{"formula": "orthorhombic GeS(001)/orthorhombic BaZnF4(010) stack", "xc": "r2SCAN+rVV10 with HSE06 band edges", "valence band offset (GeS relative to BaZnF4) [eV]": 4.17, "conduction band offset (GeS relative to BaZnF4) [eV]": -1.31}
{"formula": "Fddd RuAl2(111) on P63/mmc BN(0001)", "xc": "r2SCAN+rVV10 with HSE06 band edges", "valence band offset (RuAl2 relative to BN) [eV]": 3.36, "conduction band offset (RuAl2 relative to BN) [eV]": -1.56}
{"formula": "Fm-3m NaF(100) on F-43m TmNiSb(100)", "xc": "r2SCAN+rVV10 with HSE06 band edges", "remark": "4f levels left out", "valence band offset (NaF relative to TmNiSb) [eV]": -6.92, "conduction band offset (NaF relative to TmNiSb) [eV]": 1.53}
{"formula": "rhombohedral CdCN2(01-12)/wurtzite-derived Zn2PN3(100) stack", "xc": "r2SCAN+rVV10 with HSE06 band edges", "valence band offset (CdCN2 relative to Zn2PN3) [eV]": 0.293, "conduction band offset (CdCN2 relative to Zn2PN3) [eV]": -0.322}